1. MgO (#225), (110) surface, terminated by half a layer of MgO, with MgO beneath, from the bulk band edges: DFT-r2SCAN E_vac − E_VBM 5.56 eV; vs lab value: MgO (Fm-3m): ionisation energy = 6.7 eV (MIES)
2. Sr2ZrO4 (#55), (111) surface, terminated by 2 O, with SrO beneath, from the bulk band edges: DFT-r2SCAN E_vac − E_VBM 4.57 eV
3. Ba3Ga2ZrO8 (#164), (10-10) surface, BaGaO2-terminated, with 2 O beneath, from the bulk band edges: DFT-HSE06 E_vac − E_VBM 5.54 eV
4. Cd4TeSe3 (#215), (100) surface, terminated by half a layer of Cd, with TeSe beneath, from the bulk band edges: r²SCAN+rVV10 E_vac − E_VBM 5.49 eV